| formula | symmetry | case | method | remark | result | experiment |
|---|---|---|---|---|---|---|
| Mg2GaPN4 | Pmn21 | - | r2SCAN+rVV10 | - | density 3.90 g/cm³; energy above competing phases 35 meV/atom; cohesive energy 4.70 eV/atom | - |
| calcium monoaluminate | P21/m, monoclinic | - | GGA-PBEsol | - | formation energy -3.12 eV per atom | CaAl2O4 (orthorhombic): formation enthalpy = -2326 kJ/mol |
| ordered ZnTe0.5Se0.5 | R3m, rhombohedral | - | HSE06+D3 | - | theoretical least direct gap 1.58 eV; theoretical band gap with spin-orbit coupling 1.29 eV; density 5.64 g/cm³; energy above competing phases 30 meV/atom | ZnTe0.5Se0.5 (alloy, F-43m): band gap = 2.12 eV |
| calcium scandium oxide | Pnma, orthorhombic | - | r2SCAN's bands fitted to HSE06's (with spin-orbit coupling) | - | band gap of the bands used, in HSE06 with spin-orbit coupling 5.22 eV | - |
| Al(NO3)3·6H2O | C2/c, monoclinic | - | a calculation of effective masses (r2SCAN on HSE06's structure, without spin-orbit coupling) | or more | mean hole mass 50.00 mₑ; hole mass in the lightest direction 50.00 mₑ; hole mass in the heaviest direction 50 mₑ | - |
| CNTa6 | P-31c, trigonal | (0001) surface plane | r²SCAN | - | surface energy 2.80 J/m² | - |
| ScRhTe | F-43m | - | Boltzmann equation in r2SCAN | - | share of the lattice thermal conductivity that is tunnelling between modes at 300 K by the Boltzmann equation in r2SCAN 0.26 %; ratio of the best direction's lattice thermal conductivity to the worst's at 300 K by the Boltzmann equation in r2SCAN 1.00; lattice thermal conductivity in its worst direction at 300 K by the Boltzmann equation in r2SCAN 13.13 W/(m K); mean width of the phonons, as a share of their frequency, at 300 K by the Boltzmann equation in r2SCAN 0.49 %; mean lattice thermal conductivity in r2SCAN at 300 K 13.13 W/(m K) | - |
| Ba2CuIO2 | P21/m, monoclinic | (10-2) surface plane | r²SCAN | may be polar | surface energy 0.44 J/m² | - |